DFT results

Task: estimate the r2SCAN ΔSCF on r2SCAN+rVV10 geometries result for a Cl atom (bonded to Ta) of intact adsorbed TaCl5 on (0001) surface of β-Si$_3$N$_4$ with NH$_2$ and NH coverages of 6.0 and 6.0 nm⁻² (θ = 0.67 nm⁻²) (remark: not checked against measurements; a bond of the surface opens).
Answer: Cl 2p3/2 binding energy shift vs. Ta-bonded Cl in gaseous TaCl$_5$ (Cl–Ta bond length 2.27 Å) -4.81 eV, initial-state part of the Cl 2p3/2 shift (relative to Cl bonded to Ta in gaseous TaCl5, 2.27 Å from its heavy neighbour) -3.76 eV and final-state (screening) part of the Cl 2p3/2 shift (relative to Cl bonded to Ta in gaseous TaCl5, 2.27 Å from its heavy neighbour) -1.05 eV

Q: What does PBEsol ΔSCF on r2SCAN+rVV10 geometries give for a Cl atom (in ClMoO2; bonded to Mo, and to Ga of the surface) of the adsorbed product of the step MoO2Cl2 → MoO2Cl* + Cl* on bare β-Ga2O3(010) (coverage 0.73 per nm²) (remark: not checked against measurements; the surface is metastable, as it has a lower form; the product may have lower forms)?
A: The Cl 2p3/2 core-level shift with respect to Mo-bound Cl in gaseous MoO$_2$Cl$_2$ is -1.47 eV.